Computed values

tetragonal TiNb3C2N2 [P4/mmm, No. 123] by rev-vdW-DF2 -> density of states within about 0.2 eV of the Fermi level 0.389 states/eV per atom
tetragonal Zr6WPt [I4/mmm, No. 139] by DFT (PBEsol) -> density of states within about 0.2 eV of the Fermi level 1.091 states/eV per atom, shear modulus (Hill average) 46.88 GPa, Young's modulus (Hill average) 124.8 GPa, elastic constant C11 185.7 GPa, elastic constant C12 103.1 GPa, elastic constant C13 97.92 GPa
tetragonal CuSiP2 [I-42d, No. 122] by HSE03 -> density of states within about 0.2 eV of the Fermi level 0.492 states/eV per atom
tetragonal Y2Ag3 [I4/mmm, No. 139], using the Sc2Ag3 cell parameters by r2SCAN+D3(BJ)-ATM -> density of states within about 0.2 eV of the Fermi level 0.571 states/eV per atom
rhombohedral Hf2V3Cu [R-3m, No. 166], using the Hf2V3Pt cell parameters by DFT (PBEsol) -> density of states within about 0.2 eV of the Fermi level 1.120 states/eV per atom, Drude plasma energy (mean over directions) 3.579 eV, Drude plasma energy (in the basal plane) 3.703 eV, Drude plasma energy (along c) 3.319 eV, resistivity times mean free path, ρλ (mean over directions) 10.68 10⁻¹⁶ Ω m², resistivity times mean free path, ρλ (in the basal plane) 9.945 10⁻¹⁶ Ω m²
Hf2ZrRuN4 [P4mm] by v2-sregTM -> density of states within about 0.2 eV of the Fermi level 0.350 states/eV per atom
BaZn2GaSi [I4mm] by r2SCAN meta-GGA -> density of states within about 0.2 eV of the Fermi level 0.319 states/eV per atom
tetragonal TiAlC2 [P4/mmm, No. 123], using the HfAlC2 cell parameters by r2SCAN+rVV10 -> density of states within about 0.2 eV of the Fermi level 0.547 states/eV per atom, mean Fermi velocity 4.396 10⁵ m/s
tetragonal MgTaRh2 [I4/mmm, No. 139] by vdW-DF-cx -> density of states within about 0.2 eV of the Fermi level 0.410 states/eV per atom, mean Fermi velocity 4.888 10⁵ m/s
trigonal CaLaNi2As2 [P-3m1, No. 164] by r2SCAN meta-GGA -> density of states within about 0.2 eV of the Fermi level 0.377 states/eV per atom, Drude plasma energy (mean over directions) 3.334 eV, Drude plasma energy (in the basal plane) 4.065 eV, Drude plasma energy (along c) 0.540 eV, resistivity times mean free path, ρλ (mean over directions) 25.11 10⁻¹⁶ Ω m², resistivity times mean free path, ρλ (in the basal plane) 16.87 10⁻¹⁶ Ω m²
tetragonal Ru2Si [I4/mmm, No. 139], using the Pt2Si cell parameters by DFT-LDA -> density of states within about 0.2 eV of the Fermi level 1.248 states/eV per atom, mean Fermi velocity 4.596 10⁵ m/s
hexagonal HfTe [P-6m2, No. 187] by r2SCAN meta-GGA -> density of states within about 0.2 eV of the Fermi level 0.116 states/eV per atom, shear modulus (Hill average) 61.73 GPa, Young's modulus (Hill average) 155.8 GPa, elastic constant C11 149.7 GPa, elastic constant C12 69.21 GPa, elastic constant C13 90.03 GPa
Pt3ZnGa2 [P4/mmm] by r2SCAN meta-GGA -> density of states within about 0.2 eV of the Fermi level 0.275 states/eV per atom, Drude plasma energy (mean over directions) 7.676 eV, Drude plasma energy (in the basal plane) 8.674 eV, Drude plasma energy (along c) 5.124 eV, resistivity times mean free path, ρλ (mean over directions) 9.312 10⁻¹⁶ Ω m², resistivity times mean free path, ρλ (in the basal plane) 7.308 10⁻¹⁶ Ω m²
YRhPdZn [F-43m] by PBEsol+SOC -> density of states within about 0.2 eV of the Fermi level 0.527 states/eV per atom, mean Fermi velocity 4.204 10⁵ m/s
Hf3Se2 [I4/mmm] by DFT-LDA -> density of states within about 0.2 eV of the Fermi level 0.357 states/eV per atom
cubic MgGa [Pm-3m, No. 221] by DFT (PBEsol) -> density of states within about 0.2 eV of the Fermi level 0.352 states/eV per atom, mean Fermi velocity 14.69 10⁵ m/s, Drude plasma energy (mean over directions) 10.67 eV, resistivity times mean free path, ρλ (mean over directions) 6.634 10⁻¹⁶ Ω m²